Calculated properties

When SiClI3 adsorbate on NbSi2(10-12), Si-terminated is calculated with detailed balance with unit sticking on r²SCAN+rVV10//rev-vdW-DF2 (remark: the same calculation in rev-vdW-DF2 missed its lab check on binding energies), the log10 of the desorption rate constant in s⁻¹ (200 °C) is 9.4, the log10 of the desorption rate constant in s⁻¹ (300 °C) is 10.7 and the log10 of the desorption rate constant in s⁻¹ (400 °C) is 11.6.
When SiCl3I adsorbate on Mo3Si(110), Si-terminated is calculated with detailed balance with unit sticking on optB88-vdW//rev-vdW-DF2 (remark: the same calculation in rev-vdW-DF2 missed its lab check on binding energies; an adsorbed state has a lower form, perhaps behind a barrier), the log10 of the desorption rate constant in s⁻¹ (200 °C) is 8.9, the log10 of the desorption rate constant in s⁻¹ (300 °C) is 10.2 and the log10 of the desorption rate constant in s⁻¹ (400 °C) is 11.0.
When Al(Me-amd)I2 on the Al/Ir-terminated IrAl(110) surface (Me-amd: N,N'-dimethylacetamidinate) is calculated with detailed balance with unit sticking on r²SCAN+rVV10//rev-vdW-DF2 (remark: the same calculation in rev-vdW-DF2 missed its lab check on binding energies; an adsorbate has partly split; some starts fell apart, so it may be short-lived), the log10 of the desorption rate constant in s⁻¹ (200 °C) is -9.0, the log10 of the desorption rate constant in s⁻¹ (300 °C) is -3.7 and the log10 of the desorption rate constant in s⁻¹ (400 °C) is -0.1.
We ran detailed balance with unit sticking on r²SCAN+rVV10//rev-vdW-DF2 on adsorbed RuO2 on Ru(10-15) (remark: the same calculation in rev-vdW-DF2 missed its lab check on binding energies) and found that its log10 of the desorption rate constant in s⁻¹ (200 °C) is -56.9, its log10 of the desorption rate constant in s⁻¹ (300 °C) is -43.9 and its log10 of the desorption rate constant in s⁻¹ (400 °C) is -34.8.
We ran detailed balance with unit sticking on r²SCAN+rVV10//rev-vdW-DF2 on adsorbed MoCl3 on Mo(110) (remark: the same calculation in rev-vdW-DF2 missed its lab check on binding energies; some starts fell apart, so it may be short-lived) and found that its log10 of the desorption rate constant in s⁻¹ (200 °C) is -32.8, its log10 of the desorption rate constant in s⁻¹ (300 °C) is -23.9 and its log10 of the desorption rate constant in s⁻¹ (400 °C) is -17.7.
When adsorbed AlHBr2 on W(110) is calculated with detailed balance with unit sticking on optB88-vdW//rev-vdW-DF2 (remark: the same calculation in rev-vdW-DF2 missed its lab check on binding energies; some starts fell apart, so it may be short-lived), the log10 of the desorption rate constant in s⁻¹ (200 °C) is -13.0, the log10 of the desorption rate constant in s⁻¹ (300 °C) is -7.8 and the log10 of the desorption rate constant in s⁻¹ (400 °C) is -4.2.
When adsorbed SiCl3OH on Si-terminated tetragonal MoSi2(112) is calculated with detailed balance with unit sticking on r²SCAN+rVV10//rev-vdW-DF2 (remark: the same calculation in rev-vdW-DF2 missed its lab check on binding energies), the log10 of the desorption rate constant in s⁻¹ (200 °C) is 11.2, the log10 of the desorption rate constant in s⁻¹ (300 °C) is 12.1 and the log10 of the desorption rate constant in s⁻¹ (400 °C) is 12.7.
When TiI3(ads) on the mixed Si–Ti termination of C54-TiSi2(131) (unit cell edges a < b < c) is calculated with detailed balance with unit sticking on rev-vdW-DF2 (remark: this method missed its lab check on binding energies), the log10 of the desorption rate constant in s⁻¹ (200 °C) is -30.2, the log10 of the desorption rate constant in s⁻¹ (300 °C) is -21.8 and the log10 of the desorption rate constant in s⁻¹ (400 °C) is -15.9.